{"formula": "clean TiN(100) versus amorphous SiO₂ with a surface OH density of 4.1 per nm²", "case": "initial uptake of tricarbonyl(trimethylenemethane)ruthenium after the inhibitor hexafluoroacetylacetone (enol) (100 Pa; a full layer wherever it stays), precursor at 10 Pa", "xc": "transition-state theory on optB88-vdW//r²SCAN+rVV10 (no better than guessing on published processes)", "remark": "r2SCAN+rVV10 missed its lab check on sticking probabilities; first steps on ideal surfaces, not a film's selectivity; one patch of a glass that a learned potential made; the reference surface relaxed to a lower form; the slab has a lower form; this approach missed its lab check on selectivity; uptake on TiN(100) may be too low", "log10 of the uptake rate on TiN(100) over that on SiO2 (150 °C)": -41.7}